Calculated properties

compound  space group  system  method  remark  theoretical energy band gap [eV]  experiment
ordered MgS0.5Se0.5  P3m1, no. 156  at 10 GPa  GGA-PBE  -  1.71  -
NiPtCoFe  Pmmm, no. 47  +3% shear strain between [010] and [100]  GGA-PBEsol  -  0.00  -
WKO3  Pm-3m, no. 221  -  r2SCAN+D3(BJ)  -  0.00  -
PbSiC2  R3m, no. 160  -2% biaxial strain in the (0001) plane  PBE0@PBE  -  1.75  -
InB2Sb3  Fmm2  -  rVV10  -  0.00  -
Ge2BiAsTe5  P3m1, no. 156  P3m1 order with 40% unlike pairs  rev-vdW-DF2  doubtful: the gap is so narrow that the bands may be crossed or inverted  0.12  -
gallium phosphide  P-6m2, no. 187  -  DFT-LDA  -  0.00  GaP (phase not stated): band gap 2.26 eV (near room temperature)
Zr2Hf3  R-3m  -  GGA-PBEsol  -  0.00  -